Calculated properties

a-InGaZnO4 cooled at a rate of 270 × 10¹² K/s, O atom (bonded to 1 Ga and 3 Zn; 3.59 Å from the defect) at an O vacancy holding two H (charge +2; as one H on metal and a hydroxyl; the missing O was bonded to 2 In, 1 Ga and 1 Zn; nearest metals Ga at 1.7 Å, Zn at 2.2 Å, In at 2.3 Å, In at 2.3 Å and In at 3.7 Å) | HSE06 on r²SCAN geometries (remark: such values missed their lab check; a learned potential made the glass) | ¹⁷O quadrupole coupling constant (C_Q) -4.33 MHz